tetragonal BaAg₂Sb₂ [No. 129], (110) surface, 7.2 Å thick film
functional: DFT-HSE06
theoretical band gap: 0.00 eV

orthorhombic YAgSi [No. 62], (001) surface, 11.9 Å thick film
functional: DFT-PBEsol
density of states within about 0.2 eV of the Fermi energy: 0.431 states/eV per atom

hexagonal BaNiO₃ [No. 186], Re replacing Ni (Re(Ni)), substituted fraction x = 1/6
functional: BEEF-vdW
net spin magnetic moment per cell: 3 μ_B
maximum local spin moment: 1.071 μ_B

rhombohedral InFe₃Ir₄O₁₄ [No. 166]
functional: DFT-PBEsol
remark: not the ground state; doubtful: the cell and its end members may not have kept one structure
ΔE_mix vs. Fd3̄m In₂Ir₂O₇ and Fd3̄m Fe₂Ir₂O₇: -2.958 meV/atom

monoclinic Sc₅S₆ [No. 12]
functional: DFT-PBEsol
density of states within about 0.4 eV of the Fermi energy: 0.375 states/eV per atom

monoclinic Zr₂FeSi₂ [No. 12]
functional: SevenNet-0 (machine-learned potential)
frequency of the lowest Γ-point optical mode (negative values denote imaginary frequencies): 101.6 cm⁻¹

Zr4NbCN4 [Cm], neutral Zr vacancy (site 1 of 4), 30-atom cell, from the pure elements
functional: DFT-r2SCAN
formation energy E_f: 3.02 eV

Co3Ni3In2 [Amm2], neutral In-on-Ni antisite (site 1 of 2), 32-atom cell
functional: DFT-r2SCAN
density of states within about 0.4 eV of the Fermi energy: 0.811 states/eV per atom
spin polarization near EF: -51.44 %
maximum local spin moment: 1.944 μ_B

cubic IrRhCuSi [No. 216], neutral Rh antisite on the Si site (Rh(Si)), 32-atom cell, chemical potentials of the pure elements
functional: r2SCAN+SOC
formation energy E_f: 2.73 eV

infinite-layer SrCuO₂ [No. 123], Fe replacing Cu (Fe(Cu)), substituted fraction x = 1/8
functional: DFT-r2SCAN
lattice constant a: 3.916 angstrom
lattice constant c: 3.447 angstrom
avg. dopant–NN distance (4 neighbors): 1.887 angstrom
ΔV/V (per-atom volumes): 0.440 %

orthorhombic Rb₂H₂SeO₂Cl₄ [No. 36], neutral vacancy on the H sublattice (V(H)) (site 1 of 2), 44-atom cell, chemical potentials of the pure elements
functional: MACE-MPA-0+D3(BJ) (machine-learned potential)
formation energy E_f: 2.99 eV

cubic BaZn [No. 221]
functional: vdW-DF-cx
remark: doubtful: it includes the strain energy of another functional's geometry
ΔEf: -0.13 eV per atom